Calculated properties

| formula | case | theory | remark | ε(0/-2) − E_VBM, a-SiO2 [eV] | E_CBM(a-SiO2) − ε(0/-2) [eV] | (-1/-2) charge transition level above the VBM of 4H-SiC [eV] | -1/-2 transition level below the CBM of 4H-SiC [eV] | ε(-1/-2) − E_VBM, a-SiO2 [eV] | E_CBM(a-SiO2) − ε(-1/-2) [eV] |
|---|---|---|---|---|---|---|---|---|---|
| regular C-C bond near the SiO2/4H-SiC interface (polar faces, model 4) | 1.1 Å into the 4H-SiC from interface 1, the Si face, (0001), of 4H-SiC against SiO2, at a site bonded to 1 C + 3 Si | hybrid DFT (HSE06) | one site in one model; one charge is only metastable; this method missed its lab check | 6.55 | 0.92 | 3.71 | -0.58 | 6.23 | 1.24 |